Calculated properties

hydrogenated amorphous silicon carbon nitride (SiCN:H) with 39 at.% H (model composition Si36N22C28H54), reaction Si-H + CH3OH → Si-OCH3 + H2 of one molecule with one Si-H bond, single site chosen for low TS energy, bond length: 1.5 Å, attacked Si coordination: 2 H + 1 N + 1 C, leaving H coordination: 1 Si / rev-vdW-DF2 on r2SCAN+rVV10 geometries (remark: not checked against measurements; the glass is a bond-switching model) / energy of the molecule beside the bond before it reacts (relative to the free gas and the empty glass): -0.57 eV
amorphous Si40C44H60 (SiC:H, [H] = 42 at.%), reaction Si-H + HCl → Si-Cl + H2 of one molecule with one Si-H bond, one representative bond, length 1.51 Å, reacting Si center with 1 H and 3 C neighbors, departing H with 1 Si / r2SCAN+rVV10 (remark: not checked against measurements; the glass is a bond-switching model) / energy of the molecule beside the bond before it reacts (relative to the free gas and the empty glass): 0.06 eV
borophosphosilicate glass with a 3:2:14 molar ratio of boron to phosphorus to silicon (model composition Si28B6P4O75), reaction P-O + H2O → P-OH + H-O of one molecule with one P-O bond, for cleavage of one typical 1.56 Å bond between the P under attack (bound to 4 O) and the departing O (bound to 1 P and 1 Si, bond angle 151°) / r2SCAN+rVV10 (remark: not checked against measurements; the glass is a bond-switching model; other bonds change too) / energy of the molecule beside the bond before it reacts (relative to the free gas and the empty glass): -0.98 eV
carbon-doped oxide (SiCOH) with two CH3 for every three Si (amorphous Si27C18O45H54 model), reaction Si-CH3 + HCl → Si-Cl + CH4 of one molecule with one Si-CH3 bond, one typical bond, r = 1.85 Å, θ(Si–C–X) = 108°/112°/113°, nearest neighbors of attacked Si: 3 O and 1 C, of leaving C: 3 H and 1 Si / r2SCAN on r2SCAN+rVV10 geometries (remark: not checked against measurements; the glass is a bond-switching model) / energy of the molecule beside the bond before it reacts (relative to the free gas and the empty glass): -0.17 eV